Computed values

Within PBE+D3(BJ), a freestanding sheet of 1T-hafnium disulphide (5-layer) is found to have a cleavage energy Ecl of 0.4 J m⁻².

Within rev-vdW-DF2, a freestanding sheet of lead(II) selenide (Cmcm) (thickness 1 layer) is found to have a cleavage energy Ecl of 0.4 J m⁻².